First-principles data

- anatase TiO2(001) surface hydroxylated with 4.7 singly coordinated (terminal) OH per nm², reaction OH* + AcOH → OAc* + H2O (surface group's replacement), 1.28 nm² slab cell: r2SCAN+rVV10 (remark: not checked against measurements; a higher saddle may lie on the way; the saddle covers only a later part of the step; the saddle covers only part of the step) backward barrier from the adsorbed products 0.10 eV
- amorphous Al2O3 with 7.2 F per nm², etch step *AlF + *O + HF(g) + H2O(g) → *AlF-F + *O-H + H2O(g) (HF splitting its H-F bond over AlF and O, with H2O as the proton's relay), at a site with one Al that starts bonded to F at 1.78, O at 1.80, O at 1.88, O at 1.88 and O at 1.88 Å, 1.11 nm² cell: r2SCAN+rVV10 (remark: not checked against measurements; a barrierless path may exist; a higher saddle may lie on the way; a lower path may exist; a surface atom is also pulled from its site; one patch of a glass that a learned potential made; one site of one small amorphous model; the saddle covers only a later part of the step; the saddle covers only part of the step; the surface is metastable, as it has a lower form) backward barrier from the surface-bound products 0.06 eV
- near-interface Si dangling bond (back bonds: 2 Si, 1 O) in HfSiO4 on Si(001), 0.7 Å into the Si from interface 1, the upper (001) face of Si against HfSiO4, total charge +1, reaction: Si-H + H in a bond of the channel → bare Si + H2: HSE06 (remark: one path at one site in one model; this method missed its lab check) reverse barrier 0.69 eV
- Si3≡C• adatom over a second-layer C near the polar-face nitrided SiO2/4H-SiC interface, 0.5 Å into the amorphous SiO2 from interface 1, the Si face, (0001), of 4H-SiC against nitrided SiO2, total charge 0, reaction: C-H → bare C + H in a nearby bond: HSE06 (remark: one path at one site in one model; the climb out of an intermediate well exceeds this barrier; more than one step, with one saddle converged; a lower spin state wasn't relaxed; this method missed its lab check) reverse barrier 0.56 eV